Calculated properties

PET-MAD-S 1.6 (machine-learned potential) run on Ga2TeSe [Ima2] finished: highest Γ-point phonon frequency of the simulation cell = 261.9 cm-1
PET-OMat-S (machine-learned potential) run on full-Heusler MnCo2Al, +1.5% isotropic strain within the (001) plane finished: mean atomic volume = 11.6 Å³/atom